DFT results

According to r2SCAN+rVV10, a-SnO2-Ga2O3-ZnO (23 mol% ZnO and 21.2 mol% Ga2O3, balance SnO2) (remark: a learned potential made the glass) has a mass per unit volume of 6.07 g/cm3.
According to r2SCAN with HSE06's shift, a-Al2O3-SiO2-GeO2-B2O3 (27.9 mol% Al2O3, 24.5 mol% GeO2 and 8.2 mol% B2O3, balance SiO2) (remark: a learned potential made the glass) has a calculated optical band gap Eg from the Tauc plot of 5.196 eV and a n at 633 nm of 1.574.
At the r2SCAN+rVV10 level, a-(TeO2)0.8(Li2O)0.15(Nb2O5)0.05 (remark: a learned potential made the glass) shows a constant-volume specific heat (harmonic approximation, 500 K) of 0.493 J g⁻¹ K⁻¹ and a constant-volume specific heat (harmonic approximation, 600 K) of 0.508 J g⁻¹ K⁻¹.
According to r2SCAN+rVV10, amorphous Ge35Se38Te27 (remark: a learned potential made the glass) has a density (d) of 4.719 g/cm3, a Young's modulus (Y) of 19.153 GPa, an average number of nearest neighbors per atom of 2.723, a mean bond length of 2.502 Å and a ΔE_form of -0.089 eV/atom.
According to r2SCAN+rVV10, a-Al2O3-Ta2O5-HfO2 (23 mol% HfO2 and 18.6 mol% Ta2O5, balance Al2O3) (remark: a learned potential made the glass) has a mass per unit volume of 5.65 g/cm3.
According to r2SCAN+rVV10, a-In2O3-GeO2-SnO2 (37.1 mol% GeO2 and 20 mol% SnO2, balance In2O3) (remark: a learned potential made the glass) has a density (d) of 6.310 g/cm3, a Young's modulus (Y) of 109.078 GPa, a mean cation coordination number of 5.450, a mean bond length of 2.065 Å and a ΔE_form of -1.787 eV/atom.
According to r2SCAN+rVV10, amorphous Al2O3-doped SiO2 (15.6 mol% Al2O3) (remark: a learned potential made the glass) has an electronic contribution to the dielectric constant of 2.27 and a static relative permittivity of 4.82.
At the r2SCAN+rVV10 level, amorphous As27Ge19Te40Se14 (remark: a learned potential made the glass; this method failed its lab check; its conductivities tend to be low) shows a kAF (T = 300 K) of 0.132 W m-1 K-1 and a thermal diffusivity coefficient at 300 K of 0.106 mm²/s.
At the r2SCAN meta-GGA level, amorphous ZrO2-doped Ta2O5 (18.2 mol% ZrO2) (remark: a learned potential made the glass) shows a static relative permittivity of 20.421.
At the r2SCAN+rVV10 level, amorphous Ta50La25Nb25 oxide (remark: a learned potential made the glass) shows a minimum thermal conductivity at 300 K (Cahill-Pohl model) of 0.75 W m-1 K-1, a κ_min (Cahill-Pohl, high-T limit) of 0.80 W m-1 K-1, a longitudinal speed of sound of 4.15 km s⁻¹ and a transverse acoustic velocity of 2.20 km s⁻¹.
According to r2SCAN+rVV10, a-Se66Ge34 (remark: a learned potential made the glass; this method failed its lab check; its conductivities tend to be low) has a kAF (T = 300 K) of 0.161 W m-1 K-1 and a thermal diffusivity coefficient at 300 K of 0.125 mm²/s.
According to r2SCAN meta-GGA, a-Mo54B40P6 (remark: a learned potential made the glass; this method failed its lab check) has a total thermal conductivity λ at T = 600 K of 10.4 W m-1 K-1.